CrMnTe2 (space group Pmma), started as Pmma; PBE; heat of formation: -0.07 eV/atom